Calculated properties

r²SCAN run on Cl on a Sc site at the Σ3 (112)[1-10] symmetric tilt grain boundary of L1_2-ordered Al3Sc, substituting for Sc 1.9 Å from the boundary plane, one solute atom per 1.64 nm² (remark: not checked against measurements; the solute relaxes over 1 Å off that site) finished: ΔE_seg from a substitutional site in bulk Al3Sc (negative = attractive) = -0.17 eV